First-principles data

We ran PET-OMAD-S (machine-learned potential) on ZrTiPd (P4/nmm) (remark: doubtful: it relaxed to a cell whose proportions differ from the given one's by over 8%) and found that its heat of formation is -0.5 eV atom⁻¹.
When the (110) surface of Ti2ZrC3 (I4/mmm) (t_film = 8.9 Å) is calculated with HSEsol (remark: doubtful: it includes the strain energy of another functional's geometry), the surface energy σ is 1.8 J/m2.